Within HSE, the ($\mathrm{La_{Hf}}$–$\mathrm{W_{Hf}}$) defect complex in monoclinic HfO$_2$ (net charge -1, spin quantum number 1, approx. C1 local symmetry) is found to have a net spin magnetization summed over all Hf sites of 0.07 electrons, a net spin magnetization summed over all La sites of 0.00 electrons, a net spin magnetization summed over all O sites of 0.44 electrons and a net spin magnetization summed over all W sites of 1.49 electrons.
Sc on Hf's site in HfSiO4 (space group I41/amd) (charge +1, spin 1, about C1 symmetry) was studied in PBEsol on HSE06 geometries (remark: a lower, rearranged state exists), where its net spin magnetization summed over all Hf sites equals -0.03 electrons, its net spin magnetization summed over all O sites equals 2.06 electrons, its net spin magnetization summed over all Sc sites equals -0.01 electrons and its net spin magnetization summed over all Si sites equals -0.02 electrons.
The ($\mathrm{N_{O}}$–$\mathrm{N_{O}}$) defect complex in HfZrO$_4$ (space group Pc) (polar orthorhombic phase, Hf and Zr in alternating (001) planes, charge state +3, S = 1/2, at the O site with 2 Hf and 1 Zr neighbours (mean 2.11 Å) and the O site with 2 Hf and 2 Zr neighbours (mean 2.19 Å), approximate C1 symmetry) was studied in r2SCAN on HSE06 geometries, where its net spin magnetization summed over all Hf sites equals 0.05 electrons, its net spin magnetization summed over all N sites equals 0.75 electrons, its net spin magnetization summed over all O sites equals 0.13 electrons and its net spin magnetization summed over all Zr sites equals 0.07 electrons.
Within PBEsol on HSE06 geometries, the ($\mathrm{Hf_{Si}}$–$\mathrm{Vac_{N}}$) defect complex in β-Si$_3$N$_4$ (q = 0, S = 1/2, 3-fold coordinated N site with a mean Si–N distance of 1.73 Å, approximate Cs symmetry) is found to have a net spin magnetization summed over all Hf sites of 0.26 electrons, a net spin magnetization summed over all N sites of 0.30 electrons and a net spin magnetization summed over all Si sites of 0.44 electrons.